DFT results

(2×1) reconstruction of clean Si(001), band of the antisymmetric Si-H stretch of SiH2 bonded to Ge and Si (one mode per cell) at the reacting site after the step Si2H6(g) → Si2H5* + H* (at neighbouring atoms of two dimers in one row (bare Si and bare Ge)), computational cell 2.4 nm² in area
functional: rev-vdW-DF2
remark: not checked against measurements; the product may have lower forms
absolute IR intensity A per cell (E-field perpendicular to the surface): 0.2 km/mol

a-SiO2 surface at a coverage of 4.1 OH/nm², band of the umbrella of CH3 bonded to O (2 modes per cell) at the reacting site after the step O-H* + SiPh(OMe)3 → O-SiPh(OMe)2* + MeOH, computational cell 1.5 nm² in area
functional: rev-vdW-DF2
remark: not checked against measurements; one small patch, and a learned potential made the glass; the product may have lower forms
absolute IR intensity A per cell (E-field perpendicular to the surface): 0.2 km/mol

Ge(001)-(2×1) surface covered with adsorbed hydrogen, band of the twist of GeH2 bonded to two Ge (mixed with the wag of GeH2 bonded to two Ge; 2 modes per cell) at the reacting site before the step H* + H* → H2(g) (with both atoms from the first of two neighbouring top atoms that aren't dimerised (GeH-H and GeH-H); each site atom also has an outer H), computational cell 2.6 nm² in area
functional: PBEsol
remark: not checked against measurements
absolute IR intensity A per cell (E-field perpendicular to the surface): 0.0 km/mol